compound; case; theory; remark; result
the reaction Zn(C2H5)2* → Zn(C2H5)* + C2H5* on Ir(111) precovered with 2.5 Me-amd per nm²; 1.61 nm² cell, Me-amd: N,N'-dimethylacetamidinate; harmonic transition-state theory on r2SCAN+rVV10//rev-vdW-DF2; "the same calculation in rev-vdW-DF2 missed its lab check on clean surfaces' barriers; an adsorbed state may be short-lived; the saddle is mainly another motion than the bond's breaking; may be too fast, as any rise to the separated fragments isn't counted"; "log10(k1/s⁻¹), forward step, T = 200 °C 12.1; log10(k1/s⁻¹), forward step, T = 300 °C 12.1; log10(k1/s⁻¹), forward step, T = 400 °C 12.2"
reaction Ru(cymene)(chd)* + O* → Ru(cymene)* + cyclo[CH(O)CH2CH2CHCHCH]* on Ru(10-15) precovered with 5.9 O per nm²; 1.69 nm² cell, chd: 1,3-cyclohexadiene, cymene: p-cymene; harmonic transition-state theory on rev-vdW-DF2; "this method missed its lab check on clean surfaces' barriers; the layer rearranges into a higher form than its reference, and a lower one may exist; an adsorbate's ring lies on the surface, and has nearly left its metal; an adsorbed state may be short-lived; it may split as it lands; the barrier may be far too high, as the path may not begin at the reactant's lowest pose; the search may have missed a lower arrangement of the layer; a lower path, on which other bonds change too, may exist; an earlier saddle may be higher; may be too fast, as any rise to the separated fragments isn't counted"; "log10 of the forward rate coefficient in s⁻¹ per surface site at 200 °C, for unit coverages of the reactants -8.6; log10 of the forward rate coefficient in s⁻¹ per surface site at 300 °C, for unit coverages of the reactants -4.4; log10 of the forward rate coefficient in s⁻¹ per surface site at 400 °C, for unit coverages of the reactants -1.5"